Calculated properties

Compound  Space group  Functional  Magnetization M [μ_B/atom]
trigonal Ir-Co-Ni compound IrCo5Ni4  P3m1, No. 156  r²SCAN-L  1.15
monoclinic manganese ruthenium iodide MnRuI6  C2/m, No. 12  rev-vdW-DF2  0.56